Formula & Symmetry & Case & Method & Remark & ∫(ρ↑ − ρ↓) dV over the atom's Voronoi cell [electrons] \\
\hline
monoclinic HfO2 & P21/c & In on Hf's site next to N on O's site, charge -1, spin 1/2, on the O site with 3 Hf at a mean 2.08 Å, about C1 symmetry, nucleus: O with 4 Hf at 2.14 to 2.26 Å, 2.99 Å from the atom with the most spin & r2SCAN on HSE06 geometries & this charge is never the stable one & 0.015 \\
4H-silicon carbide & P6_3mc & nearest-neighbor Ti_Si–Cl_C pair, 4H polytype, charge +1, spin 1, on the quasi-cubic site of C and the quasi-cubic site of Si, about Cs symmetry, nucleus: Si with 4 C at 1.88 to 1.90 Å, 5.68 Å from the atom with the most spin & r2SCAN on HSE06 geometries & the ground state is unsure & 0.021 \\